DFT results

## cubic HfB12 in Fm-3m
rev-vdW-DF2 results
shortest B-B interatomic distance: 1.672 angstrom
shortest B-Hf interatomic distance: 2.738 angstrom